Computed values

## non-crystalline InGaZnO<sub>4</sub>, O atom (bonded to 1 Ga and 3 Zn; 3.81 Å from the defect) at interstitial H (charge +1; as a hydroxyl; nearest metals In at 2.5 Å, Zn at 2.5 Å, Zn at 2.5 Å, Ga at 2.8 Å and Zn at 3.1 Å)
LAK on r²SCAN geometries results
remark: such values missed their lab check; a learned potential made the glass
¹⁷O QCC (C_Q): -1.29 MHz

## In-Ga-Zn oxide (amorphous, 2:1:2 metal atomic ratio), O atom (bonded to 1 In and 2 Ga; 3.55 Å from the defect) at an O vacancy (charge +2; the missing O was bonded to 1 In, 1 Ga and 2 Zn; nearest metals Ga at 2.1 Å, Zn at 2.4 Å, In at 2.6 Å, Zn at 2.8 Å and In at 3.1 Å)
LAK on r²SCAN geometries results
remark: such values missed their lab check; a learned potential made the glass; includes a lasting rearrangement of the glass
¹⁷O QCC (C_Q): 3.56 MHz

## amorphous ternary oxide containing indium and zinc in a mole ratio of 1 to 1, O atom (bonded to 2 In and 1 Zn at 1.94 to 2.13 Å), defect-free, melt-quenched sample 7
r²SCAN with semicore states results
remark: such values missed their lab check; a learned potential made the glass; the sign means little, as η is near 1
¹⁷O QCC (C_Q): 3.09 MHz

## amorphous ternary oxide containing indium and gallium in a mole ratio of 1 to 1, O atom (bonded to 2 In and 1 Ga; to 3 In and 1 Ga without the defect; 2.94 Å from the defect) at interstitial H (charge -1; as a hydroxyl; nearest metals Ga at 2.3 Å, Ga at 2.6 Å, In at 2.6 Å, Ga at 2.7 Å and In at 2.7 Å)
LAK on r²SCAN geometries results
remark: such values missed their lab check; a learned potential made the glass; metals trap two of the electrons, and in HSE06 such forms are almost never as stable as charge +1; includes a lasting rearrangement of the glass
¹⁷O QCC (C_Q): 3.62 MHz

## amorphous ternary oxide containing indium and zinc in a mole ratio of 2 to 1, O atom (bonded to 2 In and 1 Zn; 3.68 Å from the defect) at an O vacancy (charge +2; the missing O was bonded to 1 In and 3 Zn; nearest metals Zn at 1.9 Å, Zn at 2.3 Å, Zn at 2.4 Å, In at 2.5 Å and In at 3.3 Å)
LAK on r²SCAN geometries results
remark: such values missed their lab check; a learned potential made the glass
¹⁷O QCC (C_Q): 4.11 MHz

## amorphous Ga-Zn oxide (Ga:Zn = 1:5), O atom (bonded to 1 Ga and 2 Zn; 2.91 Å from the defect) at an O vacancy holding two H (charge 0; as two H on metals; the missing O was bonded to 1 Ga and 3 Zn; nearest metals Ga at 1.6 Å, Zn at 2.1 Å, Zn at 2.2 Å, Zn at 3.0 Å and Zn at 3.5 Å)
DFT (r2SCAN) results
remark: such values missed their lab check; a learned potential made the glass; includes a lasting rearrangement of the glass
¹⁷O QCC (C_Q): 5.22 MHz
electric-field-gradient (EFG) asymmetry η: 0.60

## non-crystalline Ga<sub>2</sub>O<sub>3</sub>, O atom (bonded to 3 Ga; 2.91 Å from the defect) at an O vacancy holding one H (charge +1; as H on metal; the missing O was bonded to 3 Ga; nearest metals Ga at 2.0 Å, Ga at 2.0 Å, Ga at 2.2 Å, Ga at 3.1 Å and Ga at 3.3 Å)
LAK on r²SCAN geometries results
remark: such values missed their lab check; a learned potential made the glass
¹⁷O QCC (C_Q): 4.10 MHz

## In-Ga-Zn oxide (amorphous, 3:2:1 metal atomic ratio), O atom (bonded to 2 In and 1 Ga at 1.92 to 2.14 Å), defect-free, melt-quenched sample 4
r²SCAN with semicore states results
remark: such values missed their lab check; a learned potential made the glass
¹⁷O QCC (C_Q): 4.31 MHz

## In-Ga-Zn oxide (amorphous, 5:1:6 metal atomic ratio), O atom (bonded to 2 In and 2 Zn; 2.90 Å from the defect) at an O vacancy holding two H (charge 0; as two H on metals; the missing O was bonded to 1 In and 2 Zn; nearest metals Zn at 1.9 Å, In at 2.1 Å, Zn at 2.1 Å, Zn at 2.8 Å and Zn at 3.0 Å)
DFT (r2SCAN) results
remark: such values missed their lab check; a learned potential made the glass; includes a lasting rearrangement of the glass
¹⁷O QCC (C_Q): 1.55 MHz
electric-field-gradient (EFG) asymmetry η: 0.75

## amorphous In-Ga oxide (In:Ga = 1:5), O atom (bonded to 3 Ga; 3.27 Å from the defect) at an O vacancy holding one H (charge +1; as H on metal; the missing O was bonded to 1 In and 2 Ga; nearest metals Ga at 1.7 Å, Ga at 1.8 Å, In at 2.6 Å, Ga at 3.3 Å and In at 3.7 Å)
HSE06 on r²SCAN geometries results
remark: such values missed their lab check; a learned potential made the glass
¹⁷O QCC (C_Q): 5.74 MHz

## amorphous ternary oxide containing indium and zinc in a mole ratio of 1 to 2, O atom (bonded to 2 In and 1 Zn; 2.68 Å from the defect) at interstitial H (charge -1; as a hydroxyl; nearest metals Zn at 2.3 Å, In at 2.4 Å, Zn at 2.5 Å, Zn at 2.6 Å and In at 3.1 Å)
HSE06 on r²SCAN geometries results
remark: such values missed their lab check; a learned potential made the glass; it may ionize in a larger cell; metals trap two of the electrons, and in HSE06 such forms are almost never as stable as charge +1; includes a lasting rearrangement of the glass
¹⁷O QCC (C_Q): 3.34 MHz

## amorphous ternary oxide containing gallium and zinc in a mole ratio of 2 to 1, O atom (bonded to 1 Ga and 3 Zn; 3.40 Å from the defect) at interstitial H (charge -1; as H on metal; nearest metals Zn at 1.7 Å, Ga at 1.7 Å, Ga at 2.8 Å, Ga at 3.0 Å and Ga at 3.4 Å)
HSE06 on r²SCAN geometries results
remark: such values missed their lab check; a learned potential made the glass; usually not the lowest form at this charge
¹⁷O QCC (C_Q): 2.17 MHz

## amorphous In-Zn oxide (In:Zn = 5:1), O atom (bonded to 4 In at 2.15 to 2.22 Å), defect-free, quenched sample 7
LAK on r²SCAN geometries results
remark: such values missed their lab check; a learned potential made the glass; the sign means little, as η is near 1
¹⁷O QCC (C_Q): -1.13 MHz

## amorphous ternary oxide containing indium and gallium in a mole ratio of 2 to 1, O atom (bonded to 3 In and 1 Ga; 2.56 Å from the defect) at an O vacancy holding one H (charge +1; as H on metal; the missing O was bonded to 4 In; nearest metals In at 2.2 Å, In at 2.2 Å, In at 2.5 Å, In at 2.6 Å and Ga at 3.6 Å)
LAK on r²SCAN geometries results
remark: such values missed their lab check; a learned potential made the glass; the sign means little, as η is near 1
¹⁷O QCC (C_Q): -1.76 MHz

## non-crystalline In<sub>2</sub>O<sub>3</sub>, O atom (bonded to 4 In at 2.15 to 2.23 Å), defect-free, melt-quenched sample 6
r²SCAN with semicore states results
remark: such values missed their lab check; a learned potential made the glass
¹⁷O QCC (C_Q): 1.27 MHz

## amorphous ternary oxide containing gallium and zinc in a mole ratio of 5 to 1, O atom (bonded to 3 Ga; 2.99 Å from the defect) at an O vacancy holding one H (charge -1; as H on metal; the missing O was bonded to 3 Ga; nearest metals Ga at 1.5 Å, Ga at 1.5 Å, Ga at 1.8 Å, Ga at 3.3 Å and Ga at 3.5 Å)
LAK on r²SCAN geometries results
remark: such values missed their lab check; a learned potential made the glass; metals trap two of the electrons
¹⁷O QCC (C_Q): 3.28 MHz